Calculated properties

Formula & Symmetry & Case & Functional & Result & measured \\
\hline
NiAs-type MnSb & - & (0001)-plane biaxial strain: +2% & r2SCAN & average DOS within approximately ±0.2 eV of the Fermi level 0.391 states/eV per atom; spin polarization around the Fermi energy 5.97 %; largest local magnetic moment (spin contribution) 3.713 Bohr magnetons & unstrained MnSb (NiAs type, P63/mmc): ordered moment = 3.3 μB (powder, for Mn, 293 K, magnetic form factor extrapolated to zero scattering vector, neutron diffraction) \\
MoCo & P-6m2, #187 & - & PBEsol & average DOS within approximately ±0.2 eV of the Fermi level 1.097 states/eV per atom; average electron speed at the Fermi level 3.593 10⁵ m/s; spin polarization around the Fermi energy -11.14 %; largest local magnetic moment (spin contribution) 0.450 Bohr magnetons & - \\
Pt2SnTe6 & P-3m1, #164 & uniaxial strain ε = -3% along [1-100] & LDA & average DOS within approximately ±0.2 eV of the Fermi level 0.472 states/eV per atom & - \\
RuW7 & Im-3m & +1.6% uniaxial strain along [111] & PBEsol & average DOS within approximately ±0.2 eV of the Fermi level 0.701 states/eV per atom; energy difference ΔE with respect to the unstrained lattice 4.385 meV per atom; uniaxial stress (tension positive) 5.886 GPa & - \\
Bi & P63/mmc, #194 & - & PBE & average DOS within approximately ±0.2 eV of the Fermi level 0.604 states/eV per atom; average electron speed at the Fermi level 12.43 10⁵ m/s & - \\
AuBiIn & F-43m & - & r2SCAN & average DOS within approximately ±0.2 eV of the Fermi level 0.563 states/eV per atom & - \\
CoPt2Ni & Cmmm, #65 & under biaxial strain of +2% in the (010) plane, other dimensions fixed & PBEsol & average DOS within approximately ±0.2 eV of the Fermi level 1.264 states/eV per atom; average electron speed at the Fermi level 2.928 10⁵ m/s; spin polarization around the Fermi energy -65.36 %; largest local magnetic moment (spin contribution) 2.042 Bohr magnetons; energy difference ΔE with respect to the unstrained lattice 15.81 meV per atom; mean in-plane stress (negative in compression) 10.32 GPa & - \\
Zr2Rh4AlBi & R-3m, #166 & - & TPSS & average DOS within approximately ±0.2 eV of the Fermi level 0.398 states/eV per atom & - \\
RbLiAu2 & P4/mmm, #123 & pressure: 2 GPa & PBEsol & average DOS within approximately ±0.2 eV of the Fermi level 0.218 states/eV per atom & - \\
CaF2-type CoSi2 & - & uniaxial strain ε = +2% along [111] & LDA (VWN) & average DOS within approximately ±0.2 eV of the Fermi level 0.359 states/eV per atom; average electron speed at the Fermi level 7.175 10⁵ m/s & - \\
TiMoC & P3m1, #156 & - & RPBE & average DOS within approximately ±0.2 eV of the Fermi level 0.619 states/eV per atom; average electron speed at the Fermi level 2.038 10⁵ m/s & - \\
TiV2Si2C5 & R3m, #160 & with the lattice vectors of TiMo2Si2C5 & optB86b-vdW & average DOS within approximately ±0.2 eV of the Fermi level 0.523 states/eV per atom; spin polarization around the Fermi energy 4.89 %; largest local magnetic moment (spin contribution) 0.117 Bohr magnetons & - \\
LiAuSn & P63/mmc, #194 & - & PBE & average DOS within approximately ±0.2 eV of the Fermi level 0.279 states/eV per atom & - \\
GeNbCSn & Pmm2, #25 & - & optB88-vdW & average DOS within approximately ±0.2 eV of the Fermi level 0.673 states/eV per atom; average electron speed at the Fermi level 3.863 10⁵ m/s & - \\
SnCu & R-3m, #166 & - & LDA & average DOS within approximately ±0.2 eV of the Fermi level 0.354 states/eV per atom & - \\
R8 Sn & - & - & rSCAN & average DOS within approximately ±0.2 eV of the Fermi level 0.150 states/eV per atom & - \\